1. cristobalite-type boron orthophosphate (space group I4̄), neutral vacancy on the phosphorus sublattice, 30-atom cell: vdW-DF-cx net spin moment of the cell 1 μB, largest spin moment on one atom 0.237 μB
2. Li3AgCl3Br (space group I4mm): PBEsol (remark: doubtful: it includes the strain energy of another functional's geometry) energy of formation -1.51 eV per atom
3. CoNi2Al2 (space group Imm2), (010) surface, 7.0 Å film: SevenNet-0 (machine-learned potential) surface energy 1.98 J/m²
4. MgZn4S5 (space group R3m), (11-20) surface, 3.9 Å film: HSEsol ionization potential 7.00 eV